DFT results

With DFT-LDA, we obtain for Pt3Al (space group Pm-3m) (-0.8% biaxial strain in the (110) plane) (remark: without LO-TO splitting) a highest-frequency Γ mode without LO–TO splitting of 245 1/cm. With PBEsol+DMFT, we obtain for Sc2RuCo (space group Fm-3m, no. 225) a long-time d-shell moment in the paramagnet (maximum over sites) of 0.179 Bohr magnetons, a largest instantaneous d-shell moment m_inst of 1.421 Bohr magnetons and a quasiparticle mass enhancement of 1.190. Calculations on Sn2PbSSeTe (space group I4mm, no. 107) with HSE06 hybrid DFT yield a computed direct gap E_g,dir of 0.473 eV. Calculations on KAg2PO4 (space group I-42m, no. 121) with DFT (PBEsol) yield a low-frequency dielectric constant of 11. With DFT-LDA, we obtain for InGaBi2S2 (space group Cm, no. 8) (remark: doubtful: the gap is so narrow that the bands may be inverted) an effective mass of electrons of 0.11 m0. With SevenNet-0 (machine-learned potential), we obtain for CrIn2SbO8 (space group Cmmm) (on the lattice of MoIn2SbO8) a lowest zone-center optical phonon frequency (negative if imaginary) of 25.58 1/cm. Calculations on BaRhSnGe2 (space group I4mm, no. 107) with MACE-MPA-0 (machine-learned potential) yield a Hill-averaged shear modulus G_H of 30.31 GPa, a Hill-averaged Young's modulus of 79.59 GPa, a c11 of 112.6 GPa, a c12 of 45.13 GPa, a c13 of 52.77 GPa and a c33 of 111.8 GPa. Calculations on KMg2Cd2P3 (space group R-3m, no. 166) with r2SCAN meta-GGA (remark: without LO-TO splitting) yield a highest-frequency Γ mode without LO–TO splitting of 382 1/cm. With DFT (PBEsol), we obtain for Ti4IrAu (space group P4/mmm, no. 123) a c33 of 187.1 GPa, a c44 of 107.2 GPa, an unscreened plasma energy averaged over polarisation directions of 3.440 eV, an ω_p (basal plane) of 3.747 eV, a Drude plasma energy ħω_p along the c axis of 2.724 eV and a ρ_0λ averaged over transport directions of 16.27 10⁻¹⁶ Ω m². With r2SCAN meta-GGA, we obtain for SnPb3 (space group R3m) a c33 of 53.56 GPa, a c44 of 10.85 GPa, a highest zone-center phonon frequency of the computed cell of 142.3 1/cm, a polycrystalline Poisson's ratio ν (Hill average) of 0.331, a v_L (polycrystal) of 2.520 km/s and an isotropic aggregate V_S of 1.266 km/s. Calculations on AgAu2Cu9 (space group P-3m1, no. 164) with optPBE-vdW yield a mean density of states in a window of roughly ±0.4 eV centred on E_F of 0.277 states/eV per atom. Calculations on V4NiPd (space group Cmmm, no. 65) (+3% biaxial strain in the (001) plane) with SevenNet-l3i5 (machine-learned potential) yield a total energy per atom referenced to zero strain of 9.137 meV/atom and a mean in-plane stress (negative in compression) of 3.775 GPa. Calculations on In2Sb2S3Se3 (space group R3m, no. 160) (+2% biaxial strain in the (0001) plane) with HSE06+D3(BJ) yield a computed E_g of 1.2 eV. With PBEsol+SOC, we obtain for Ti2Ru (space group P-3m1, no. 164) a mean density of states in a window of roughly ±0.2 eV centred on E_F of 0.992 states/eV per atom, a largest local spin magnetic moment μ_spin of 0.796 Bohr magnetons and a largest absolute orbital contribution to an atom's magnetic moment of 0.019 Bohr magnetons. With HSE06 hybrid DFT, we obtain for Al2Se2Te (space group I41md, no. 109) (at 2 GPa) a computed E_g of 3.3 eV. Calculations on MnCr2Se4 (space group P-1, no. 2) with DFT (PBEsol) yield an E_f of -0.5 eV/atom.